We ran HSE06 on HfZrN₂O (space group I4mm, #107) (at 6 GPa) and found that its computed band gap is 2.9 eV.
When Cd2SSe (space group P-4m2) (+4.5% biaxial strain in the (110) plane, other dimensions held) is calculated with HSE06, the computed band gap is 1.4 eV.
When ordered CsMgAs₀.₅Sb₀.₅ (space group P4mm, #99) is calculated with PBEsol, the hole conductivity effective mass (directional harmonic mean) is 0.542 m_0, the isotropic shear modulus μ (Hill approximation) is 14.27 GPa, the isotropic Young's modulus in the Voigt–Reuss–Hill (VRH) scheme is 34.61 GPa, the single-crystal elastic constant C11 is 51.93 GPa and the single-crystal elastic constant C12 is 6.50 GPa.
When 2H-niobium disulfide (space group P6₃/mmc, #194) (-2.4% biaxial strain in the (0001) plane) is calculated with r2SCAN+rVV10, the density of states within about 0.2 eV of the Fermi energy is 0.809 states/eV per atom, the energy relative to the unstrained structure is 18.41 meV/atom and the average in-plane stress (tensile positive) is -6.576 GPa.
We ran r2SCAN on B20 PdAl (+2% biaxial strain in the (001) plane) and found that its density of states within about 0.2 eV of the Fermi energy is 0.255 states/eV per atom, its energy relative to the unstrained structure is 9.550 meV/atom and its average in-plane stress (tensile positive) is 5.175 GPa.
We ran SCAN on MgNiP (space group P6̄m2, #187) and found that its formation energy from the elements is -0.6 eV atom⁻¹.
When Sr₄Ti₃O₁₀ (space group I4/mmm, #139) (+1% biaxial strain in the (001) plane) is calculated with r2SCAN+D3(BJ), the energy relative to the unstrained structure is 2.597 meV/atom and the average in-plane stress (tensile positive) is 3.260 GPa.
We ran optB88-vdW on PtIr₂Cu₃ (space group P6̄m2, #187) (+2.25% biaxial strain in the (0001) plane, other dimensions held) and found that its density of states within about 0.2 eV of the Fermi energy is 1.200 states/eV per atom, its energy relative to the unstrained structure is 22.91 meV/atom and its average in-plane stress (tensile positive) is 11.02 GPa.